{"compound": "cesium monosilicide", "space_group": "#15", "system": "against: water", "method": "DD-RSH-CAM", "computed band gap by DD-RSH-CAM [eV]": 2.53}
{"compound": "GdYSiO5", "space_group": "P21/c", "method": "HSE06", "remark": "the magnetic order is undecided", "largest atomic moment [μB]": 6.87, "magnetisation [T]": 0.00, "lead of parallel spins over the best other order [meV per magnetic atom]": 0.0}
{"compound": "Li2IrGe", "space_group": "F-43m", "method": "PBEsol", "formation energy [eV/atom]": -0.4}
{"compound": "CaCu2O4", "space_group": "#131", "method": "r2SCAN", "volume [Å³/atom]": 13}
{"compound": "Cu3Au-type Au3Li", "method": "the RPA on formation and cohesion (on r2SCAN's orbitals)", "formation energy by the RPA [eV per atom]": -0.33, "cohesive energy by the RPA [eV per atom]": 3.15}
{"compound": "As2Ba2Cd2S", "space_group": "#166", "system": "neutral point defect Vac_S", "method": "r2SCAN+rVV10", "change of the net moment by a vacancy [μB]": 0.85}
{"compound": "CuHf5Sn3(11-20) surface", "space_group": "#193", "method": "r2SCAN", "work function [eV]": 4.3}
{"compound": "Zr2Ta", "space_group": "P-3m1", "method": "r2SCAN", "shear modulus [GPa]": 22, "Young's modulus [GPa]": 63}
{"compound": "K2Mo9N12(0001) surface", "space_group": "#162", "method": "r2SCAN", "work function [eV]": 1.6}
{"compound": "Al5Rh6Zn", "space_group": "#71", "method": "r2SCAN", "formation energy [eV/atom]": -1.1}
{"compound": "HoOsRe3Sc(10-13) surface", "space_group": "#186", "method": "r2SCAN", "surface energy [J/m2]": 2.6}
{"compound": "BeCo5Ga4", "space_group": "#123", "method": "r2SCAN", "density [g/cm³]": 8.74, "energy above competing phases [meV/atom]": 12, "cohesive energy [eV/atom]": 4.05, "states at Fermi level [per eV per atom]": 0.25}